Computed values

hydroxylated α-quartz SiO2(0001) (9.7 geminal silanols/nm²), etch step (*O)2SiF2 + H2(g) → (*O)SiHF2 + *OH (H2 breaking the Si-O back bond), lateral cell size: 1.44 nm² by r2SCAN+rVV10 -> Si–H distance of the newly created bond at the product geometry 1.46 Å, O–H distance of the newly created bond at the product geometry 0.97 Å
Si(111), with one Cl on each top Si atom, etch step H(g) → H (on its neighbour Si), with none of the surface's bonds parted (the first reaction of H• near the Si-Si back bond of (*Si)3SiCl), 1.15 nm² cell by r2SCAN+rVV10 -> equilibrium length of the newly formed Si-H bond in the optimized product structure 1.58 Å
β-Si3N4(0001) with 6.0 NH2 and 6.0 NH per nm², etch step (*N)2SiF2 + H2(g) → (*N)SiHF2 + *NH (H2 breaking the Si-N back bond; once the site has reacted with 1 HF; the site also has a dative bond to *NH2), 1.50 nm² cell by r2SCAN+rVV10 (remark: other bonds change too) -> equilibrium length of the newly formed Si-H bond in the optimized product structure 1.46 Å, equilibrium length of the newly formed N-H bond in the optimized product structure 1.01 Å
(100)-(2×1) Si0.5Ge0.5 with one H on each dimer atom, etch step H(g) → H (on the site's own Si), with the surface's Ge-Si parted (the first reaction of H• near the Si-Ge dimer bond of (*Ge)2(*GeH)SiH), Si site with initial d(Si–H) = 1.49 Å and d(Si–Ge) = 2.38, 2.39, 2.44 Å, 1.22 nm² supercell by r2SCAN+rVV10 (remark: one random arrangement of the alloy) -> equilibrium length of the newly formed Si-H bond in the optimized product structure 1.50 Å